Simulation summary

α-cristobalite SiO2(101) with 4.9 Q³ silanols/nm², O atom (in a molecule with no bond to the surface; bonded to H and C; accepting 2 H bonds from O, donating an H bond to O) of intact adsorbed MeOH, coverage 0.61 × 10¹⁴ cm⁻² by PBEsol ΔSCF on r2SCAN+rVV10 geometries (remark: its lab check passed, but had no case like this) -> core-level O 1s binding energy (from the vacuum level of the adsorbate-free surface, calibrated to one measured line) 539.18 eV, core-level O 1s binding-energy shift (relative to the substrate's own line) 1.24 eV
bare α-Al2O3(0001), surface O atom (bonded to H and 3 Al; donating an H bond to O; 0.1 Å below the adsorbate-free surface's top heavy atom) beside reacted acetic acid (split into C2H3O2 (on Al) and H (on O)), coverage 0.73 per nm² by r2SCAN ΔSCF on r2SCAN+rVV10 geometries (remark: other products may be lower) -> core-level O 1s binding energy (from the vacuum level of the adsorbate-free surface, calibrated to one measured line) 537.26 eV, core-level O 1s binding-energy shift (relative to the substrate's own line) 1.92 eV, initial-state part of the O 1s shift (relative to the substrate's own line) 1.33 eV, final-state (screening) part of the O 1s shift (relative to the substrate's own line) 0.59 eV
amorphous InGa3Zn2O8 capped with amorphous Al2O3, mean line of the regular O atoms inside the amorphous InGa3Zn2O8 in a stack by HSE06 ΔSCF (remark: one small model of the interface) -> core-level O 1s binding energy (from the valence band maximum of amorphous InGa3Zn2O8, calibrated to one measured line) 528.02 eV
bare C54-TiSi2(001), O atom (bonded to H and C, and to Ti of the surface) of intact adsorbed EtOH, coverage 0.64 per nm² by RPBE ΔSCF on r2SCAN+rVV10 geometries (remark: its lab check passed, but had no case like this; the thin slab distorts; the surface is metastable, as it has a lower form) -> core-level O 1s binding energy (from the Fermi level, calibrated to one measured line) 534.04 eV
hydroxyl-covered monoclinic HfO2(-111) with OH densities of 2.3 nm⁻² (terminal) and 2.3 nm⁻² (bridging), surface O atom (bonded to 3 Hf, and to Hf of the adsorbate; 1.4 Å below the adsorbate-free surface's top heavy atom) beside reacted HfBr4 (split into Br3Hf (on Hf and O) and Br (on Hf)), coverage 0.76 × 10¹⁴ cm⁻² by r2SCAN ΔSCF on r2SCAN+rVV10 geometries (remark: its lab check passed, but had no case like this; other products may be lower) -> core-level O 1s binding energy (from the vacuum level of the adsorbate-free surface, calibrated to one measured line) 535.47 eV, core-level O 1s binding-energy shift (relative to the substrate's own line) 0.27 eV, initial-state part of the O 1s shift (relative to the substrate's own line) 0.29 eV, final-state (screening) part of the O 1s shift (relative to the substrate's own line) -0.02 eV
clean Si(100)-p(2×2) with buckled dimers, O atom (bonded to C and Si; one of 3 alike) of intact adsorbed Si(OEt)4, coverage 0.85 × 10¹⁴ cm⁻² by r2SCAN ΔSCF on r2SCAN+rVV10 geometries (remark: its lab check passed, but had no case like this; at best metastable, as a reacted form is lower) -> core-level O 1s binding energy (from the vacuum level of the adsorbate-free surface, calibrated to one measured line) 538.10 eV
O-covered Mo(110) (0.50 ML, threefold sites, 2×1), O atom (bonded to C, and to 3 Mo of the surface) of intact adsorbed hexafluoroacetylacetone (enol), coverage 0.89 × 10¹⁴ cm⁻² by PBEsol ΔSCF on r2SCAN+rVV10 geometries (remark: its lab check passed, but had no case like this; at best metastable, as a reacted form is lower) -> core-level O 1s binding energy (from the Fermi level, calibrated to one measured line) 532.39 eV
hydroxylated monoclinic ZrO2(-111), with 4.5 bridging OH per nm², surface O atom (bonded to 2 H and Zr; donating an H bond to O; 0.9 Å above the adsorbate-free surface's top heavy atom) beside reacted hexafluoroacetylacetone (enol) (split into C5HF6O2 (on Zr) and H (on O)), coverage 0.75 per nm² by r2SCAN ΔSCF on r2SCAN+rVV10 geometries (remark: its lab check passed, but had no case like this; other products may be lower) -> core-level O 1s binding energy (from the vacuum level of the adsorbate-free surface, calibrated to one measured line) 538.81 eV, core-level O 1s binding-energy shift (relative to the substrate's own line) 4.15 eV, initial-state part of the O 1s shift (relative to the substrate's own line) 2.05 eV, final-state (screening) part of the O 1s shift (relative to the substrate's own line) 2.10 eV